With v2-sregTM, we obtain for HfMoS$_2$Te$_2$ in P3m1 an electronic density of states near the Fermi level (within about 0.2 eV) of 0.343 states/eV per atom. Calculations on LiAg$_2$SbCl$_6$ in R3 with DFT-PBEsol yield an electron effective mass of 0.81 m0.